## O vacancy decorated with 2 H atoms in the interfacial region of orthorhombic HfO2(100) on amorphous SiO2, at a depth of 0.7 Å in orthorhombic HfO2, measured from interface 1
HSE06 results
remark: one site in one model; this method missed its lab check
transition level above valence band of orthorhombic HfO2 (+2/0): 4.36 eV
transition level above valence band of orthorhombic HfO2 (0/-1): 5.71 eV